- Sc in place of one W atom 4.6 Å below the W(100) surface: rev-vdW-DF2 perpendicular height of scandium measured from the outermost atoms of the clean surface -4.63 Å, Sc displacement from the ideal lattice site 0.01 Å, Sc–W NN distance 2.76 Å, Bader charge on Sc 1.22 e, largest atomic displacement in the host lattice 0.05 Å